Computed values

Cu2O (space group Fd-3m) / r²SCAN (remark: elastically unstable) / ρ 3.24 g/cm3 [lab value: Cu2O (Pn-3m): density = 6.14 g/cm³ (298 K)]
PdPtCuSn (space group F-43m) / r²SCAN (remark: elastically unstable) / ρ 13 g/cm3
Ti6PtGa (space group Pm-3) / r²SCAN / ρ 7.16 g/cm3
Ba5Re3O15(NO3) (space group P6_3cm) / r²SCAN / ρ 6.06 g/cm3
CaMoON2 (space group P1) / r²SCAN / ρ 4.86 g/cm3
germanium(II) sulfide (GeS) (space group P4/nmm) / r²SCAN+rVV10 / ρ 4.21 g/cm3 [lab value: GeS (amorphous): density = 3.31 g/cm³]
Ce3Al (space group P2_1/m) / r²SCAN / ρ 7.04 g/cm3 [lab value: Ce3Al (hexagonal, P63/mmc): density = 6.342 g/cm³ (X-ray density)]
TaVGe (space group P4/nmm) / r²SCAN (remark: elastically unstable) / ρ 11.1 g/cm3
Sr2GaNbO6 (space group I4/m) / r²SCAN / ρ 5.88 g/cm3
SrAu5Ga (space group I-4m2) / r²SCAN / ρ 13.7 g/cm3
Ba2GaTeSe5 (space group Cmc21) / r²SCAN+rVV10 / ρ 5.42 g/cm3
SrCu2Te2 (space group P-3m1) / r²SCAN+rVV10 (remark: elastically unstable) / ρ 6.23 g/cm3
ordered Ba0.75Ca0.25 (space group P4/mmm) / r²SCAN / ρ 3.13 g/cm3
SrMo6S8 (space group R-3) / r²SCAN / ρ 5.25 g/cm3
La2Ni3InSn4 (space group P-4m2) / r²SCAN / ρ 7.95 g/cm3
La2Ru2Ga (space group Cmce) / r²SCAN / ρ 8.31 g/cm3